* Au1 B4 C16 N16 Zn1 (C2/m): r²SCAN+rVV10 magnetic moment 0.0 Bohr magnetons per atom
* Cd2 Se4 Sn1 (I-4): r²SCAN+rVV10 magnetic moment 0.0 Bohr magnetons per atom
* Co1 Mn3 P4 (Pm): DFT-r2SCAN magnetic moment 0.0 Bohr magnetons per atom
* Ba1 Gd1 O3 (R-3c): r²SCAN+rVV10 magnetic moment 1.2 Bohr magnetons per atom
* Rb2CuF5 (P4/mmm): DFT-r2SCAN magnetic moment 0.0 Bohr magnetons per atom
* Al1 Se1 (R-3m): rev-vdW-DF2 magnetic moment 0.0 Bohr magnetons per atom
* PtGa15Se40 (P1): r²SCAN+rVV10 (remark: the magnetic order is undecided) magnetic moment 0.0 Bohr magnetons per atom
* Mg1 O6 W2 (Pmn2_1): r²SCAN+U magnetic moment 0.0 Bohr magnetons per atom
* Ir1 P27 Zr26 (Fm-3m): DFT-r2SCAN magnetic moment 0.0 Bohr magnetons per atom
* Ni3 Ti2 Zn1 (P6_3/mmc): DFT-r2SCAN magnetic moment 0.3 Bohr magnetons per atom
* Mo4 Nb3 Ti2 (I4/mmm): DFT-r2SCAN magnetic moment 0.0 Bohr magnetons per atom
* Ag32 Se32 Sn7 W1 (Cm): r²SCAN+rVV10 (remark: the magnetic order is undecided) magnetic moment 0.0 Bohr magnetons per atom
* Cs1 Cu5 S3 (Pmma): r²SCAN+rVV10 magnetic moment 0.0 Bohr magnetons per atom
* Sr7Mg16CrP16 (C2/m): r²SCANh magnetic moment 0.1 Bohr magnetons per atom
* Hg1 O2 Rb2 (I4/mmm): DFT-r2SCAN magnetic moment 0.0 Bohr magnetons per atom
* Cu4 Sc5 Zr1 (P4mm): DFT-r2SCAN (remark: the magnetic order is undecided) magnetic moment 0.1 Bohr magnetons per atom
* Be2 Cu1 Ga1 S4 (I-42m): DFT-r2SCAN magnetic moment 0.0 Bohr magnetons per atom
* AuGe2Si21O48 (C2): PBE0 (remark: the magnetic order is undecided) magnetic moment 0.0 Bohr magnetons per atom
* Ba1 Ga4 O7 (C2/c): DFT-r2SCAN magnetic moment 0.0 Bohr magnetons per atom
* Rh6 Sb1 Sn1 (Fm-3m): DFT-r2SCAN magnetic moment 0.0 Bohr magnetons per atom
* gittinsite (CaZrSi2O7): r²SCAN+rVV10 magnetic moment 0.0 Bohr magnetons per atom
* C2 Mg2 Ti1 Zr3 (P3m1): DFT-r2SCAN (remark: the magnetic order is undecided) magnetic moment 0.0 Bohr magnetons per atom
* Fe2Ga2Se5 (P-3m1): r²SCAN+rVV10 magnetic moment 0.0 Bohr magnetons per atom
* Na1 S8 Zr4 (R-3m): DFT-r2SCAN magnetic moment 0.0 Bohr magnetons per atom